{"compound": "bixbyite In2O3", "space_group": "Ia-3", "system": "Mg on In's site next to a vacancy of In, charge 0, spin 1, on the In site with 6 O at a mean 2.18 Å and the In site with 6 O at a mean 2.19 Å, about C1 symmetry, nucleus: Mg with 5 O at 2.00 to 2.16 Å, part of the defect, 2.84 Å from the atom with the most spin", "method": "r2SCAN on HSE06 geometries", "remark": "the isotropic part lacks core polarization", "isotropic HFCC of magnesium-25 [MHz]": 0.15, "dipolar hyperfine constant b(²⁵Mg) with A∥ = a + 2b [MHz]": -0.14}